{"compound": "Fe₂GeO₅", "space_group": "P1̄", "method": "r²SCAN+U", "G-modulus [GPa]": 75, "Young modulus [GPa]": 191}
{"compound": "Ba₅As₂O₂", "space_group": "Ima2", "method": "r²SCAN+rVV10", "G-modulus [GPa]": 17, "Young modulus [GPa]": 46}
{"compound": "B27 iron monoboride", "experiment": "Young's modulus 343 GPa (298 K)", "method": "r²SCAN", "G-modulus [GPa]": 165, "Young modulus [GPa]": 402}
{"compound": "titanium(III) oxide (Ti₂O₃)", "space_group": "C2/c", "experiment": "Ti2O3 (α-Al2O3 type, R-3c): shear modulus 93.92 GPa (300 K, Hill average of single-crystal constants, ultrasonic pulse)", "method": "r²SCAN+U", "G-modulus [GPa]": 72, "Young modulus [GPa]": 191}
{"compound": "rock-salt titanium nitride", "space_group": "Fm3̄m", "experiment": "shear modulus 192 GPa (cubic), Young's modulus 343 GPa", "method": "r²SCAN", "G-modulus [GPa]": 202.3, "Young modulus [GPa]": 495}
{"compound": "AlGaO₃", "space_group": "R32", "method": "r²SCAN", "G-modulus [GPa]": 129, "Young modulus [GPa]": 330}
{"compound": "Co2Zn11", "space_group": "I-43m", "method": "r²SCAN", "G-modulus [GPa]": 56, "Young modulus [GPa]": 145}
{"compound": "Co3Ni13", "space_group": "Amm2", "method": "r²SCAN", "G-modulus [GPa]": 86, "Young modulus [GPa]": 229}
{"compound": "MoYN₃", "space_group": "C2/c", "method": "r²SCAN", "G-modulus [GPa]": 43, "Young modulus [GPa]": 105}
{"compound": "ZrTaC2", "space_group": "R-3m", "method": "r²SCAN", "G-modulus [GPa]": 208.8, "Young modulus [GPa]": 503}
{"compound": "Al₈ScCa₃", "space_group": "P4̄m2", "method": "r²SCAN", "G-modulus [GPa]": 52, "Young modulus [GPa]": 124}
{"compound": "In4AsP3", "space_group": "Amm2", "method": "r²SCAN+rVV10", "G-modulus [GPa]": 32, "Young modulus [GPa]": 84}
{"compound": "AlInCdSe₄", "space_group": "I4̄", "method": "r²SCAN", "G-modulus [GPa]": 17, "Young modulus [GPa]": 44}
{"compound": "Nb₄Ba₅O₁₅", "space_group": "P3̄m1", "method": "r²SCAN", "G-modulus [GPa]": 63, "Young modulus [GPa]": 161}
{"compound": "rubidium dodecahydro-closo-dodecaborate (Rb₂B₁₂H₁₂)", "space_group": "Fm3̄", "method": "r²SCAN", "G-modulus [GPa]": 6, "Young modulus [GPa]": 16}
{"compound": "YZrGa", "space_group": "I4/mmm", "method": "r²SCAN", "G-modulus [GPa]": 42, "Young modulus [GPa]": 106}